| formula | space group | case | method | energy relative to the unstrained cell [meV/atom] | shear stress [GPa] |
|---|---|---|---|---|---|
| Ta2NbSi6 | C222 | +6.75% shear strain between [100] and [001] | PET-OMAD-S (machine-learned potential) | 24.36 | 8.106 |